First-principles data

At the DD-r²SCANH level, Co substituting for Cd in Cd2SnO4 (Pbam) (1 in 8) (remark: doubtful) shows a calculated widest gap near the Fermi level of 2.659 eV.
According to r²SCAN, the (100) facet of PTa (I4_1md) (5.0 Å thin film) has a work function of 4.76 eV.
According to MS1, Al2BiO6Y (Cm) has a hole mass (harmonic mean over directions) of 1.532 m_e.
According to r²SCAN, the (010) facet of ordered In0.25Ga0.75As0.25Sb0.75 (Cm) (8.3 Å thin film) (remark: doubtful) has a density of states within about 0.2 eV of the Fermi level of 0.297 states/eV per atom.
According to HSE06, V(Si)^{0} (site 2 of 3) in C8MoSi3Ta4 (P3m1) (cell size N_atoms = 48) has a density of states within about 0.4 eV of the Fermi level of 0.287 states/eV per atom.
According to LDA, a (100)-oriented film of Ni3Ru4 (~8 Å thick ({221} of the parent cubic lattice), outermost Ru replaced by Rh) has a density of states within about 0.2 eV of the Fermi level of 1.510 states/eV per atom.
According to HSE06, MoO4Sr (P2_1/c) has a calculated band gap of 5.92 eV.
According to HSE06, S(O) (site 2 of 7) in BaCdO7P2 (P-1) (1 in every 28 substituted) has a calculated widest gap near the Fermi level of 5.098 eV and a calculated gap between filled and empty levels of 5.098 eV.
At the LDA level, the (101) facet of B11 AgTi (P4/nmm) (10.8 Å thin film) shows a surface energy of 2.22 J/m2.
According to HSE06+D3, a sheet of In2TeSe (P-3m1) (1 layer) has a calculated smallest direct gap of 1.927 eV and a hole mass (harmonic mean over directions) of 0.238 m_e.
At the HISS level, Si(C) in CV3Zr3 (Fd-3m) (1 in every 4 substituted) shows a density of states within about 0.4 eV of the Fermi level of 0.760 states/eV per atom.
According to r²SCAN, a neutral P vacancy (site 3 of 4) in In6P4AsSb (C2) (36-atom cell, from the pure elements) has a formation energy of 2.74 eV.